Calculated properties

## monoclinic HfO2, Mg_Hf–V_O center, charge -1, spin 1/2, on the O site with 3 Hf at a mean 2.08 Å, about C1 symmetry, nucleus: Hf with 7 O at 2.05 to 2.25 Å, 3.38 Å from the atom with the most spin
HSE06 results
remark: hardly checked against measurements for such a metal; the orbital term is left out, and may be large; the isotropic part lacks core polarization
isotropic ¹⁷⁷Hf hyperfine coupling a: 20.2 MHz
axial ¹⁷⁷Hf hyperfine coupling b (A∥ = a + 2b): 0.48 MHz